First-principles data

[DFT-PBEsol] Fe-Co-Al compound FeCoAl2 in P4/mmm, tetragonal: formation energy = -0.48 eV atom⁻¹
[DFT-r2SCAN] Tm-Cd-In compound Tm2CdIn5 in Pbam, orthorhombic: formation energy = -0.47 eV atom⁻¹
[DFT-r2SCAN] sodium orthothioborate (Na3BS3) in C2/c, monoclinic: formation energy = -1.14 eV atom⁻¹
[DFT-PBEsol] Ru-Os compound Ru3Os in P63/mmc, hexagonal: formation energy = -0.01 eV atom⁻¹
[r2SCAN+rVV10] cesium platinum iodide Cs2PtI4 in P4/mmm, tetragonal: formation energy = -1.07 eV atom⁻¹
[DFT-PBEsol] yttrium germanide YGe3 in Cmcm, orthorhombic: formation energy = -0.54 eV atom⁻¹
[DFT-r2SCAN] orthorhombic lanthanum tantalate: formation energy = -3.52 eV atom⁻¹
[DFT-r2SCAN] Hf-Sn compound Hf3Sn in P63/mmc, hexagonal: formation energy = -0.26 eV atom⁻¹
[r2SCAN+rVV10] Sc2(CN2)3 in R-3c: formation energy = -0.90 eV atom⁻¹
[r2SCAN+U+rVV10] Cu1 F1 Na1 O4 S1 in C2/c, monoclinic: formation energy = -1.77 eV atom⁻¹
[DFT-r2SCAN] Co1 Li1 O4 Sb1 in Imma, orthorhombic: formation energy = -1.64 eV atom⁻¹
[r2SCAN+rVV10] niobium chromium germanide NbCrGe in P-62m, hexagonal: formation energy = -0.32 eV atom⁻¹
[r2SCAN+U] MgNiGe2O6 in C2/c: formation energy = -2.05 eV atom⁻¹
[r2SCAN+rVV10] Ba2 N8 Si5 in Pmn21, orthorhombic: formation energy = -1.45 eV atom⁻¹
[DFT-r2SCAN] zirconium thallium oxide Zr3TlO in Cmcm, orthorhombic: formation energy = -1.23 eV atom⁻¹
[DFT-r2SCAN] cesium lutetium sulfide CsLuS2 in P63/mmc, hexagonal: formation energy = -2.09 eV atom⁻¹